Compound  Space group  Theory  Remark  Result
Co2MnO3  #36  r2SCAN+U  -  magnetic moment 0.0 μB per atom
Ba6In4NHOF24  #1  HSE06  -  calculated band gap 3.5 eV
Ag2HgGeTe4  I-4  r2SCAN+D4  without spin-orbit coupling  calculated band gap 0.1 eV
NiInGe  #216  r2SCAN  -  magnetic moment 0.0 μB per atom